First-principles data

DFT-PBEsol gives Ge1 Nb2 O6 (C2/c, no. 15) an energy of formation of -2.44 eV/atom.
GAM predicts that S5 Se1 Sn7 Te1 (R3m, no. 160) (remark: doubtful: it includes the strain energy of another functional's geometry) has an energy of formation of -0.25 eV/atom.